{"formula": "LaCu2Si2", "sg": "I4/mmm", "xc": "r2SCAN meta-GGA", "energy of formation [eV/atom]": -0.61}
{"formula": "Sc4SiTe2S", "sg": "P2/m", "xc": "r2SCAN meta-GGA", "energy of formation [eV/atom]": -1.42}
{"formula": "intermetallic IrGaSn", "sg": "I4/mmm, #139", "xc": "r2SCAN meta-GGA", "energy of formation [eV/atom]": -0.34}
{"formula": "intermetallic Cr₄Ni₅Rh₄", "sg": "I4/m, #87", "xc": "r2SCAN meta-GGA", "energy of formation [eV/atom]": -0.02}
{"formula": "BiNiO(AsO4)", "sg": "P-1", "xc": "r²SCAN+U", "energy of formation [eV/atom]": -1.47}
{"formula": "Y₈AsP₃Se₄", "sg": "R3̄m, #166", "xc": "r2SCAN meta-GGA", "energy of formation [eV/atom]": -2.03}
{"formula": "intermetallic La₂Au₃Ga₄Sn", "sg": "P4̄m2, #115", "xc": "r2SCAN meta-GGA", "energy of formation [eV/atom]": -0.72}
{"formula": "Hf₄PtN₂ (hafnium platinum nitride)", "sg": "Cmcm, #63", "xc": "r2SCAN meta-GGA", "energy of formation [eV/atom]": -1.49}
{"formula": "MnIn₂Ti₂S₆ (manganese indium titanium sulfide)", "sg": "C2/m, #12", "xc": "r2SCAN meta-GGA", "energy of formation [eV/atom]": -1.11}
{"formula": "Ag3VS4", "sg": "P-43m", "xc": "r²SCAN+rVV10", "energy of formation [eV/atom]": -0.41}
{"formula": "Cs₆Au₃HBr₂", "sg": "C2/m, #12", "xc": "r²SCAN+rVV10", "energy of formation [eV/atom]": -0.81}
{"formula": "C₁₄H₁₀CuN₂O₁₁Sr", "sg": "P1̄, #2", "xc": "r²SCAN+rVV10", "energy of formation [eV/atom]": -0.77}